Compound & Symmetry & Case & Method & Shortest bond length of N at the dislocation core in the 0 charge state [Å] & Loewdin partial charge of the nitrogen atom at the dislocation core, for overall defect charge 0 [e] & Hirshfeld μ(N), core site, charge state 0 [μ_B] & Lowest-energy site to core center distance (q = 0) [Å] & Excess Voronoi volume of its most stable site in the clean dislocation core, for charge state 0 [%] \\
\hline
SiC & P6$_3$mc & interstitial N at the threading edge (a-type) dislocation, 4H polytype, Burgers vector 1/3⟨11-20⟩, line along [0001], glide plane (1-100), lowest core structure found, one defect per 10.1 Å of line & r²SCAN & 1.71 & -0.99 & 0.01 & 2.2 & 1.0 \\